| crystal | space group | system | method | remark | result | observed |
|---|---|---|---|---|---|---|
| rutile MgF<sub>2</sub> | - | - | DFT (PBE) | - | lattice parameter a 4.697 Å; lattice parameter c 3.094 Å; density 3.031 g/cc; mean nearest-neighbour distance 2.016 Å; mean Mg–neighbor distance (6 nearest neighbors) 2.021 Å | a = 4.623, c = 3.052 Å (rutile, single crystal, 298 K, single-crystal X-ray diffraction), density 3.148 g/cm³ (sellaite, artificial material) |
| MgZn<sub>2</sub>O<sub>3</sub> | C2 | (100) surface plane, d<sub>slab</sub> = 4.8 Å | PET-OMAD-S (machine-learned potential) | - | surface formation energy 1.26 J/m² | - |
| Al<sub>4</sub>P<sub>2</sub>AsSb | R3m | - | DFT (PBE) | - | minimum optical phonon frequency ω<sub>min</sub> at the Γ point (imaginary modes negative) 51.65 cm-1 | - |
| Ag<sub>2</sub>NiSn | P4/nmm | - | SevenNet-0 (machine-learned potential) | doubtful: it relaxed to a cell whose proportions differ from the given one's by over 8% | cell volume per atom 17.2 Å^3/atom | - |
| A15 Cr<sub>3</sub>Si | - | neutral Cr-on-Si antisite (CrSi), 32-atom supercell | r2SCAN meta-GGA | - | N(E) within ~0.4 eV of E<sub>F</sub> 0.729 states/eV per atom | - |
| In2Ga2AlAs5 | Cm | Sn substituting for In (site 1 of 2), 1 in 6 | PET-MAD-S 1.6 (machine-learned potential) | - | substitution energy 0.58 eV | - |
| potarite (PdHg) | P4/mmm | (110) surface plane, d<sub>slab</sub> = 8.5 Å | DFT-LDA | - | work function 4.85 eV | - |
| TaCo<sub>3</sub> | - | (0001)-oriented slab, roughly 10 Å in thickness, outermost Co sites occupied by Al | DFT (PBE) | - | magnetic moment per atom 0.13 μB/atom | - |